According to r²SCAN+rVV10, BaSn₃S₄ [Pm] has an average Bader volume of Ba of 25.8 Å^3, an average Bader volume of Sn of 23.7 Å^3 and an average Bader volume of S of 28.6 Å^3.
At the r²SCAN+U level, NiGeIrO6 [P-31c] shows an average Bader volume of Ni of 9.1 Å^3, an average Bader volume of Ge of 6.0 Å^3, an average Bader volume of Ir of 10.6 Å^3 and an average Bader volume of O of 11.2 Å^3.
According to r²SCAN, Sr₂AgIn₂ [Amm2] has an average Bader volume of Sr of 21.5 Å^3, an average Bader volume of Ag of 30.5 Å^3 and an average Bader volume of In of 38.9 Å^3.
According to r²SCAN+rVV10, K₅AuO₂ [Cmcm] has an average Bader volume of K of 23.4 Å^3, an average Bader volume of Au of 52.4 Å^3 and an average Bader volume of O of 23.0 Å^3.
At the r²SCAN level, Cu6As4S9 [P1] shows an average Bader volume of Cu of 13.5 Å^3, an average Bader volume of As of 19.7 Å^3 and an average Bader volume of S of 22.3 Å^3.
At the r²SCAN level, Sc₆Mg₅Ge [Cmmm] shows an average Bader volume of Sc of 17.0 Å^3, an average Bader volume of Mg of 22.7 Å^3 and an average Bader volume of Ge of 38.2 Å^3.
At the r²SCAN level, NiPt3Si4 [P21/m] shows an average Bader volume of Ni of 11.8 Å^3, an average Bader volume of Pt of 19.8 Å^3 and an average Bader volume of Si of 10.8 Å^3.
At the r²SCAN level, Gd₃AsS₅Cl₂ [Cc] shows an average Bader volume of Gd of 16.5 Å^3, an average Bader volume of As of 17.2 Å^3, an average Bader volume of S of 25.7 Å^3 and an average Bader volume of Cl of 27.4 Å^3.
At the r²SCAN level, Mo₃CrRh₆ [P2₁/m] shows an average Bader volume of Mo of 13.1 Å^3, an average Bader volume of Cr of 10.3 Å^3 and an average Bader volume of Rh of 15.2 Å^3.
At the r²SCAN level, Ca₂Pd₄GeSi [P-3m1] shows an average Bader volume of Ca of 13.9 Å^3, an average Bader volume of Pd of 22.1 Å^3, an average Bader volume of Ge of 19.6 Å^3 and an average Bader volume of Si of 18.7 Å^3.
According to r²SCAN+rVV10, Cs₂LaCuCl₆ [Fm-3m] has an average Bader volume of Cs of 37.6 Å^3, an average Bader volume of La of 20.2 Å^3, an average Bader volume of Cu of 12.1 Å^3 and an average Bader volume of Cl of 31.1 Å^3.
At the r²SCAN level, ErTl [Pm-3m] shows an average Bader volume of Er of 18.9 Å^3 and an average Bader volume of Tl of 33.4 Å^3.
At the r²SCAN level, Mg₃Pt₂Ga [Ibam] shows an average Bader volume of Mg of 6.5 Å^3, an average Bader volume of Pt of 36.8 Å^3 and an average Bader volume of Ga of 14.4 Å^3.
According to r²SCAN, Pd₆Zn₂Bi [C2/m] has an average Bader volume of Pd of 16.8 Å^3, an average Bader volume of Zn of 11.6 Å^3 and an average Bader volume of Bi of 20.9 Å^3.
At the r²SCAN level, YCo2Ge2 [P4/nmm] shows an average Bader volume of Y of 14.8 Å^3, an average Bader volume of Co of 14.4 Å^3 and an average Bader volume of Ge of 17.6 Å^3.
At the r²SCAN level, LiPdCd2 [Fm-3m] shows an average Bader volume of Li of 3.6 Å^3, an average Bader volume of Pd of 21.8 Å^3 and an average Bader volume of Cd of 21.4 Å^3.
According to r²SCAN+rVV10, C₁₂H₁₆INO₂S [P2₁] has an average Bader volume of C of 9.8 Å^3, an average Bader volume of H of 6.6 Å^3, an average Bader volume of O of 17.5 Å^3, an average Bader volume of N of 11.7 Å^3, an average Bader volume of S of 5.6 Å^3 and an average Bader volume of I of 47.4 Å^3.
At the r²SCAN+U level, Rb₃Ba₂PuO₆ [C2/m] shows an average Bader volume of Rb of 26.1 Å^3, an average Bader volume of Ba of 25.0 Å^3, an average Bader volume of Pu of 15.2 Å^3 and an average Bader volume of O of 16.8 Å^3.
According to r²SCAN, MgSc₅S₆ [C2/m] has an average Bader volume of Mg of 5.4 Å^3, an average Bader volume of Sc of 10.8 Å^3 and an average Bader volume of S of 25.4 Å^3.
According to r²SCAN+rVV10, C4H6N14Ni [P-1] has an average Bader volume of Ni of 8.9 Å^3, an average Bader volume of C of 7.9 Å^3, an average Bader volume of N of 12.2 Å^3 and an average Bader volume of H of 5.1 Å^3.
At the r²SCAN level, Rh₃Pt₄Cu₂ [C2/m] shows an average Bader volume of Rh of 13.9 Å^3, an average Bader volume of Pt of 16.1 Å^3 and an average Bader volume of Cu of 10.1 Å^3.
At the r²SCAN level, Ti₅Zn₂C₃ [R-3m] shows an average Bader volume of Ti of 9.6 Å^3, an average Bader volume of Zn of 21.7 Å^3 and an average Bader volume of C of 12.9 Å^3.
At the r²SCAN level, Ti12ZnGa3 [P4/mmm] shows an average Bader volume of Ti of 14.0 Å^3, an average Bader volume of Zn of 21.6 Å^3 and an average Bader volume of Ga of 23.0 Å^3.
According to r²SCAN, Y₂NiPt₃Si₄ [P-4m2] has an average Bader volume of Y of 14.7 Å^3, an average Bader volume of Ni of 14.1 Å^3, an average Bader volume of Pt of 24.9 Å^3 and an average Bader volume of Si of 12.1 Å^3.
At the r²SCAN+rVV10 level, Ca₂ScHfBi₄ [P2/m] shows an average Bader volume of Ca of 15.2 Å^3, an average Bader volume of Sc of 12.9 Å^3, an average Bader volume of Hf of 17.3 Å^3 and an average Bader volume of Bi of 44.1 Å^3.
According to r²SCAN+rVV10, Sn₅GeSb₄ [I4/mmm] has an average Bader volume of Sn of 25.3 Å^3, an average Bader volume of Ge of 25.4 Å^3 and an average Bader volume of Sb of 30.8 Å^3.
At the r²SCAN+U+rVV10 level, Tl₂MnBr₅ [Cm] shows an average Bader volume of Tl of 32.6 Å^3, an average Bader volume of Mn of 12.2 Å^3 and an average Bader volume of Br of 34.7 Å^3.
According to r²SCAN, CaAg2TiF8 [P2/m] has an average Bader volume of Ag of 20.3 Å^3, an average Bader volume of Ca of 12.6 Å^3, an average Bader volume of Ti of 6.5 Å^3 and an average Bader volume of F of 14.9 Å^3.
At the r²SCAN level, Ga₇Sn₆ [R-3m] shows an average Bader volume of Ga of 19.3 Å^3 and an average Bader volume of Sn of 26.8 Å^3.
According to r²SCAN+rVV10, LaBi2Sb [P4/mmm] has an average Bader volume of La of 23.4 Å^3, an average Bader volume of Bi of 31.8 Å^3 and an average Bader volume of Sb of 32.7 Å^3.
At the r²SCAN level, Ca3Pd9B2Bi [P-3m1] shows an average Bader volume of Ca of 13.8 Å^3, an average Bader volume of Pd of 21.0 Å^3, an average Bader volume of B of 6.3 Å^3 and an average Bader volume of Bi of 30.3 Å^3.
According to r²SCAN, LiSrBO₃ [P2₁/c] has an average Bader volume of Li of 2.9 Å^3, an average Bader volume of Sr of 16.8 Å^3, an average Bader volume of B of 1.6 Å^3 and an average Bader volume of O of 16.3 Å^3.